Simulation summary

Ni3Si (Pm-3m), interstitial Br, Br takes a site of Si and pushes that atom out, under 1 bar each of HBr and H2, if no compound forms by r²SCAN+rVV10 on rescaled r²SCAN geometries (remark: not checked against measurements; the small cell strains the interstitial, raising its energy) -> common logarithm of the equilibrium Br-to-host atom ratio in solid solution at 100 °C -116.0, common logarithm of the equilibrium Br-to-host atom ratio in solid solution at 400 °C -66.1, common logarithm of the equilibrium Br-to-host atom ratio in solid solution at 800 °C -42.9
amorphous In-Ga oxide (In:Ga = 1:2), O atom (bonded to 3 In and 1 Ga; 3.84 Å from the defect) at an O vacancy (charge +2; the missing O was bonded to 1 In and 2 Ga; nearest metals Ga at 1.8 Å, In at 2.1 Å, Ga at 2.6 Å, Ga at 3.2 Å and In at 3.3 Å) by LAK on r²SCAN geometries (remark: such values missed their lab check; a learned potential made the glass; includes a lasting rearrangement of the glass) -> ¹⁷O quadrupole coupling C_Q (eQV_zz/h) 2.66 MHz
reaction W(C6H6)2(g) + 5 SiH2I2(g) → WSi2(s) + 3 SiI2(g) + 6 C2H2(g) + 3 H2(g) + 4 HI(g) by CCSD(T) with measured sublimation enthalpies and rev-vdW-DF2's formation energy of the solid -> 298 K reaction enthalpy 15.64 eV
Ge(100)-(2×1) surface with one OH and one H per dimer (all OH on the same side of the dimer row), etch step (*Ge)2(*GeH)Ge(OH) + HF(g) + H2O(g) → (*Ge)(*GeH)GeF(OH) + *GeH + H2O(g) (HF breaking the Ge-Ge back bond, with H2O as the proton's relay), at the Ge that starts bonded to O at 1.80, Ge at 2.44, Ge at 2.45 and Ge at 2.52 Å, whose 2.44 Å bond breaks, 1.28 nm² cell by r²SCAN+rVV10 (remark: its k-points omit Γ, so the gap may be too wide) -> position of the slab's lowest empty electronic level after the step and loss of any gaseous product (vacuum level set to zero) -4.01 eV
ZB InAs, Au-for-In substitution (Au_In), neutral, 2 unpaired electrons, 1e20 defects/cm³ by PBEsol (partly with r²SCAN force constants) + T-matrix and Boltzmann transport (remark: the same calculation in r2SCAN missed its lab check; leaves out scattering by the defect's spin or reorientation; from a small supercell, whose images affect the defect strongly; the host's gap nearly or wholly closes in this functional) -> κL (300 K, defect mass perturbation only) 15.7 W/(m K), lattice thermal conductivity κL at 300 K including only the force-constant perturbation of the defect 10.5 W/(m K)
BN (F-43m, cubic), pair made of a C-for-N substitution and the H interstitial (C_N–H_i), charge -1, spin 1/2, about Cs symmetry, nucleus: B with 1 H at 1.39 Å, 2 N at 1.51 Å and 1 C at 1.52 Å, with the most spin by PBEsol on HSE06 geometries (remark: this charge is never the stable one) -> ¹¹B isotropic HFCC 38.9 MHz, b(¹¹B) (A∥ = a + 2b) 27.4 MHz, CQ(¹¹B) -1.53 MHz, net unpaired spin inside the atomic Voronoi polyhedron 0.260 electrons
wurtzite GaN, pair made of a Li-for-Ga substitution and a Zn-for-Ga substitution (Li_Ga–Zn_Ga), net spin 1 μB at charge -2 and 0 μB at charge -3 by DD-r²SCAN (remark: the pair isn't bound at some charges) -> ε(2-/3-) − Ev 2.30 eV, Ec − ε(2-/3-) 1.39 eV
zinc-blende GaSb (F-43m, cubic), Mg interstitial (Mg_i), charge +2 by r²SCAN + T-matrix (remark: not checked against measurements; the defect's scattering is probably a little low; a charged defect's resonance can depend on the cell's size) -> lowest resonance frequency in phonon scattering from the phase shifts, including broad resonances 2.7 THz
Ga-doped InP (F-43m, 6.1×10²⁰ cm⁻³, 3.12% of In sites substituted), periodic array of neutral dopants, at the undoped r2SCAN+rVV10 lattice, site symmetry -43m by r2SCAN meta-GGA (remark: not checked against measurements) -> mean bond distance between the gallium atom and its first neighbours 2.405 angstrom, displacement of the Ga atom from its ideal lattice site 0.00 angstrom, mean radius R1 of the replaced atom's first coordination shell in the dopant-free host 2.549 angstrom
COOH on Mo(110) in the presence of preadsorbed EtCp (2.3 ligands/nm²), 1.75 nm² cell by optB88-vdW//rev-vdW-DF2 (remark: the same calculation in rev-vdW-DF2 missed its lab check on clean surfaces; the clean surface's cell may differ in width) -> change in adsorption energy relative to the clean surface (positive = weaker binding) 0.24 eV
YAG (Y3Al5O12) (Ia-3d, cubic), Ca-for-Al substitution (Ca_Al), on the 16a site with 6 O neighbours at a mean 1.92 Å, in the growth that favours it most, with chemical potentials relative to the elements of -5.31 eV for Ca and -6.85 eV for Al by r²SCAN with HSE06 band edges + a polaron self-interaction correction (remark: not converged with the cell's size; not checked against measurements) -> E_f(q = 0, EF = E_VBM) 2.65 eV
HfO2 (Pca21), N on O's site next to Zr on Hf's site, charge +3, at a 3-fold site of O, C1 symmetry by RPBE at r²SCAN's lattice -> mean N–O distance (defect N to 2 O neighbours) 1.461 angstrom
monoclinic ZrO2 (P2_1/c, monoclinic), pair made of a Ga-for-Zr substitution and a La-for-Zr substitution (Ga_Zr–La_Zr), charge -1, spin 1/2, about C1 symmetry, nucleus: Zr with 7 O at 2.03 to 2.37 Å, 2.14 Å from the atom with the most spin by PBEsol on HSE06 geometries (remark: this charge is never the stable one) -> e²qQ/h (⁹¹Zr) -40.0 MHz, net unpaired spin inside the atomic Voronoi polyhedron -0.013 electrons
N on O's site in amorphous Ga-Zn oxide (Ga:Zn = 2:1), mean over sites, Fermi level at the conduction band minimum, against ½N2 and ½O2 by HISS (remark: a learned potential made the glass; not checked against measurements, and a related check on crystals missed; a single hole may be bound too weakly) -> defect formation energy, q = 0 4.69 eV
wurtzite ZnO(10-10), hydroxylated with 3.0 nm⁻² terminal OH, 3.0 nm⁻² bridging OH and 3.0 nm⁻² H2O, reaction O-H* + SiH2(NEt2)2 → O-SiH2(NEt2)* + HNEt2 (first ligand exchange), 1.34 nm² cell by r²SCAN+rVV10 -> ZPE shift of the initial-state adsorption energy (before reaction) 0.02 eV, change in the reaction energy on including ZPE, for separated reactants going to separated products 0.00 eV
decomposition of CH3C(CH2)NCHCH* into CH2C(CH2)NCHCH* and H* over Ni/Si-terminated NiSi(010) (lattice constants ordered b < a < c) by r²SCAN+rVV10//rev-vdW-DF2 (remark: not checked against measurements) -> ΔE_rxn (species adsorbed separately) -0.30 eV